DFT results

trigonal In5AlN2As4 (P3m1), substitutional tin impurity at the arsenic site (site 1 of 4), 1 out of 12 by DFT (PBEsol) -> substitution energy 1.26 eV
tetragonal intermetallic Co4Cu (I4/m), (100) slab, d_slab = 8.2 Å by MEAM (force field) -> surface energy 1.92 J/m2